First-principles data

Task: estimate the HSE06 result for MoWCr2N4 in P3m1, #156.
Answer: formation energy from the elements -0.13 eV/atom

Q: What does r2SCAN give for Ni substituting for Mn in MnRh2S4 in I41/amd (1 in 4)?
A: The unit-cell parameter a is 6.997 Å, the c-axis length is 10.05 Å, the average nearest-neighbor distance at the 4-coordinate dopant site is 2.292 Å and the change in cell volume per atom is -1.938 %.

Task: estimate the HSE06 result for V_La (q = 0) in Rh4ScLa2P3 in P-4m2, #115 (30-atom cell, μ_i = μ_i(pure element)) (remark: doubtful: it includes the strain energy of another functional's geometry).
Answer: energy of formation 4.26 eV

Task: estimate the r2SCAN result for V4Ca3Sr3O14 in Cmmm, #65 (remark: doubtful: the cell and its end members may not have kept one structure).
Answer: mixing enthalpy with respect to I4/mmm Sr3V2O7 and I4/mmm Ca3V2O7 9.379 meV atom⁻¹

Q: What does r2SCAN give for the Cd3PbSe2Te2 (010) surface in Amm2, #38 (15.1 Å slab)?
A: The CBM depth below vacuum is 3.64 eV.

Q: What does r2SCAN+rVV10 give for Ti_Sc (site 1 of 3) in MnSc3S6 in R3, #146 (site fraction 1/9)?
A: The N(E) within ~0.4 eV of E_F is 0.225 states/eV per atom, the spin polarization near the Fermi level is 98.36 %, the net spin magnetic moment per cell is 13 Bohr magnetons and the maximum atom-resolved spin moment is 4.288 Bohr magnetons.

Q: What does MS-B86bl give for Ga_Al (site 1 of 3) in Al3In3NP5 in P3m1, #156 (site fraction 1/9) (remark: doubtful: the cell isn't fully relaxed)?
A: The substitution energy is 0.59 eV.

Task: estimate the BEEF-vdW result for Ge_W in D019 Co3W (site fraction 1/6) (remark: doubtful: it includes the strain energy of another functional's geometry).
Answer: substitution energy 0.47 eV

Task: estimate the LDA result for Sb substituting for Mo in WMoS2Te2 in P21/m (1 in 4) (remark: doubtful: it includes the strain energy of another functional's geometry).
Answer: substitution energy 3.73 eV

Task: estimate the PBEsol result for Si_Al in Al3WHf2 in R-3m, #166 (site fraction 1/12).
Answer: substitution energy -0.38 eV

Task: estimate the LDA result for the InAgAu (110) surface in I4mm, #107 (11.2 Å slab).
Answer: E_vac − E_F 4.49 eV

Task: estimate the r2SCAN+SOC result for the Pt3Nb2 (001) surface in Immm, #71 (21.2 Å slab).
Answer: N(E) within ~0.2 eV of E_F 0.853 states/eV per atom

Q: What does HSE06 give for a neutral V vacancy (next to 4 Al and 10 V) in V3Al in Cmmm (36-atom cell)?
A: The N(E) within ~0.4 eV of E_F is 0.790 states/eV per atom.

Task: estimate the r2SCAN result for V_Ba (q = 0) (12-fold site) in Er2Ba3O5Cl2 in I4/mmm, #139 (24-atom simulation cell).
Answer: net spin magnetic moment per cell 14 Bohr magnetons and maximum atom-resolved spin moment 3.018 Bohr magnetons

Q: What does r2SCAN give for the Al5Pd2Ba (100) surface in Immm, #71 (10.4 Å slab)?
A: The mean distance to the closest neighbouring atom is 2.623 Å, the separation of the film's two opposite outermost atomic planes is 8.854 Å and the min. internuclear distance is 2.383 Å.

Q: What does r2SCAN give for Ni3BaGe2 in P63/mmc, #194?
A: The unit-cell parameter a is 4.035 Å and the c-axis length is 15.08 Å.

Q: What does HSE06 give for the (100) surface of Y2HfGa2 in P4/mbm (10.9 Å film)?
A: The N(E) within ~0.2 eV of E_F is 0.729 states/eV per atom.

Task: estimate the r2SCAN result for AlRhY4 in F-43m, #216.
Answer: unit-cell parameter a 13.52 Å

Task: estimate the PBEsol+U result for CuSrTeO6 in P312, #149.
Answer: N(E) within ~0.4 eV of E_F 0.311 states/eV per atom, spin polarization near the Fermi level 87.00 % and maximum atom-resolved spin moment 0.559 Bohr magnetons

Q: What does r2SCAN give for the Zn2CaP2 (10-11) surface in P-3m1, #164 (6.1 Å slab)?
A: The mean distance to the closest neighbouring atom is 2.426 Å, the separation of the film's two opposite outermost atomic planes is 5.780 Å and the min. internuclear distance is 2.290 Å.

Q: What does r2SCAN give for P_S in Pt3PdS4 in P42/m, #84 (site fraction 1/16) (remark: doubtful: the moment doesn't fit the electron count, so bands are partly filled on this k-mesh)?
A: The net spin magnetic moment per cell is 0.560 Bohr magnetons and the maximum atom-resolved spin moment is 0.096 Bohr magnetons.

Task: estimate the r2SCAN+rVV10 result for Ge3Bi12Si2Te19 in P31m, #157 (middle dopant pair).
Answer: unit-cell parameter a 7.417 Å, c-axis length 24.14 Å and shortest Si···Si pair distance d_min 4.282 Å

Q: What does HSE06 give for PbHfCa2O6 in P21/c, #14?
A: The theoretical direct band gap is 4.319 eV.

Task: estimate the HSE06 result for strontium mononitride in C2/m, #12.
Answer: N(E) within ~0.2 eV of E_F 0.373 states/eV per atom

Q: What does r2SCAN give for CuPd2Ni2 in Cmcm, #63?
A: The bulk modulus K is 186 GPa.

Task: estimate the MS-PBEl result for a neutral Au vacancy in PtAu in P4/nmm (36-atom cell, Au-rich) (remark: doubtful: it includes the strain energy of another functional's geometry).
Answer: energy of formation 0.92 eV

Task: estimate the HSE06 result for V_Ti (q = 0) in Ti2ScBa3O9 in P-3m1, #164 (30-atom cell, μ_i = μ_i(pure element)) (remark: doubtful: it includes the strain energy of another functional's geometry).
Answer: energy of formation 14.37 eV

Q: What does PET-MAD-S 1.6 (machine-learned potential) give for GaAl3Sb4 in P-43m, #215?
A: The formation energy from the elements is -0.25 eV/atom.

Q: What does r2SCAN+rVV10 give for the ZnCdO2 (100) surface in Pna21, #33 (8.8 Å slab)?
A: The ionization energy is 5.66 eV.

Q: What does LDA give for Al2La3Ge4 in C2/m, #12 (remark: doubtful: it includes the strain energy of another functional's geometry)?
A: The formation energy from the elements is -0.69 eV/atom.

Q: What does HSE06 give for the CoZr2Ge (001) surface in P21/m, #11 (13.7 Å slab)?
A: The N(E) within ~0.2 eV of E_F is 0.571 states/eV per atom.

Q: What does HSE06 give for the AlCu2Ba (010) surface in Pmmn, #59 (3.5 Å slab)?
A: The theoretical band gap is 0.00 eV.